At the rev-vdW-DF2 with HSE06 band edges level, Fe in an interstitial position (Fe_i) in BN (space group F-43m) (Δμi = 0 for all elements, relative to the elemental phases) (remark: a lower state may be missing; not checked against measurements) shows a defect formation energy at mid-gap of 12.79 eV and a preferred defect charge q with the electron chemical potential at mid-gap of 1 e.
At the rev-vdW-DF2 with HSE06 band edges level, a F dopant on a Se site (F_Se) in γ-InSe (at the 3a Wyckoff position, CN = 3 (In), d_avg = 2.65 Å, Δμi = 0 for all exchanged species, referenced to the pure elements) (remark: not checked against measurements) shows a defect formation energy at mid-gap of -1.51 eV and a preferred defect charge q with the electron chemical potential at mid-gap of 1 e.
According to r2SCAN with HSE06 band edges, Na in an interstitial position (Na_i) in Al7GaN8 (space group Cm) (ordered compound, μi set to the pure elements) (remark: a lower state may be missing; not checked against measurements) has a defect formation energy at mid-gap of 4.36 eV and a preferred defect charge q with the electron chemical potential at mid-gap of 1 e.
At the r2SCAN with HSE06 band edges level, Ti in an interstitial position (Ti_i) in zinc-blende AlP (space group F-43m) (Δμi = 0 for all elements, relative to the elemental phases) (remark: a lower state may be missing; not checked against measurements) shows a defect formation energy at mid-gap of 1.11 eV and a preferred defect charge q with the electron chemical potential at mid-gap of 1 e.
According to rev-vdW-DF2 with HSE06 band edges, a Zn dopant on an Al site (Zn_Al) in CuAu-ordered AlAs2Ga (ordered compound, μi set to the pure elements) (remark: not checked against measurements) has a defect formation energy at mid-gap of 0.68 eV and a preferred defect charge q with the electron chemical potential at mid-gap of -1 e.
At the r2SCAN with HSE06 band edges level, Ti on Y's site in rhombohedral YOF (space group R-3m) (with the pure elements as reservoirs) (remark: not checked against measurements) shows a defect formation energy at mid-gap of 2.19 eV and a preferred defect charge q with the electron chemical potential at mid-gap of 1 e.
At the r2SCAN with HSE06 band edges level, Y on Ta's site in ferroelectric LiTaO3 (space group R3c) (with the pure elements as reservoirs) (remark: not checked against measurements) shows a defect formation energy at mid-gap of 1.55 eV and a preferred defect charge q with the electron chemical potential at mid-gap of -2 e.
At the rev-vdW-DF2 with HSE06 band edges level, Na in an interstitial position (Na_i) in 4H-CSi (Δμi = 0 for all elements, relative to the elemental phases) (remark: a lower state may be missing; not checked against measurements) shows a defect formation energy at mid-gap of 5.61 eV and a preferred defect charge q with the electron chemical potential at mid-gap of 1 e.